First-principles data

## O₂ on Mo(110) with 3/4 ML O*
PET-MAD (a learned potential) results
dissociation barrier of O₂: 0.00 eV
E_ads(O₂, dissociative): -8.38 eV

## O₂ on Cu(111) with 3/8 ML of preadsorbed O away from the pair
PET-MAD (a learned potential, free layers: 2, layers: 4) results
dissociation barrier of O₂: 0.00 eV
E_ads(O₂, dissociative): -2.23 eV

## O₂ on Ru_ML/Re(0001) (θ_O = 3/4 ML)
the mean of r2SCAN and BEEF-vdW results
dissociation barrier of O₂: 0.26 eV
E_ads(O₂, dissociative): -3.39 eV
WF before O₂ adsorption: 6.37 eV

## O2 on a monolayer of Re on Pt(111) at -4% strain, with oxygen at 3/4 ML
PET-MAD (a learned potential) results
dissociation barrier of O₂: 0.00 eV
E_ads(O₂, dissociative): -7.27 eV

## O₂ on Os(0001) precovered with 3/4 ML O under -2% strain
the mean of r2SCAN and BEEF-vdW results
dissociation barrier of O₂: 0.88 eV
E_ads(O₂, dissociative): -1.93 eV
WF before O₂ adsorption: 6.22 eV

## O2 on a monolayer of Pt on Ru(0001), bare
r2SCAN (VASP, free layers: 2, k points: 12, layers: 4) results
dissociation barrier of O₂: 0.87 eV
E_ads(O₂, dissociative): -0.648 eV
WF before O₂ adsorption: 5.52 eV

## O₂ on the palladium (111) surface at an oxygen coverage of 3/8 monolayer (oxygen placed next to the pair)
r2SCAN (our DFT code) results
dissociation barrier of O₂: 1 eV
E_ads(O₂, dissociative): -0.223 eV
WF before O₂ adsorption: 6.07 eV

## O2 on a monolayer of Os on Re(0001) at -4.8% strain, with oxygen at 3/4 ML
PET-MAD (a learned potential) results
dissociation barrier of O₂: 0.00 eV
E_ads(O₂, dissociative): -3.85 eV

## O₂ on Be(0001) precovered with 1/2 ML O under +10% strain
BEEF-vdW (VASP) results
dissociation barrier of O₂: 0.00 eV
E_ads(O₂, dissociative): -10.7 eV
WF before O₂ adsorption: 3.72 eV

## O₂ on Pt(111) precovered with 1/2 ML O under +2% strain
the mean of r2SCAN and BEEF-vdW results
dissociation barrier of O₂: 1.5 eV
E_ads(O₂, dissociative): -0.0563 eV
WF before O₂ adsorption: 6.12 eV

## O2 on W(110), with oxygen at 3/8 ML, beside the pair
BEEF-vdW (VASP) results
dissociation barrier of O₂: 0.00 eV
E_ads(O₂, dissociative): -7.08 eV
WF before O₂ adsorption: 5.32 eV

## O2 on Ir(111), with oxygen at 1/4 ML
PET-MAD (a learned potential) results
dissociation barrier of O₂: 0.00 eV
E_ads(O₂, dissociative): -4.69 eV